DFT results

hafnium tungsten oxide (HfWO5) (Amm2, no. 38); GGA-PBEsol (remark: without LO-TO splitting); ω_max(Γ): 904 1/cm
potassium calcium bismuth arsenide (K2Ca2BiAs) (P4mm, no. 99), +1.5% biaxial strain in the (001) plane; GGA-PBEsol (remark: without LO-TO splitting); ω_max(Γ): 203 1/cm